Calculated properties

- fluorinated (-111)-oriented surface of monoclinic-phase HfO2 with fluorine at 18.3 atoms per square nanometre, recoil ejection of HfF from the surface, kick 25° from the outward normal at a random open azimuth to the group HfF as a whole, which has 3 Hf-O and 4 Hf-F bonds to the surface and whose Hf lies 1.78 Å below the highest atom, 1.31 nm² cell at 0 K: HSE06 on r2SCAN geometries (remark: not checked against measurements) frozen-atom removal energy (to take neutral HfF far away with every atom frozen) 20.13 eV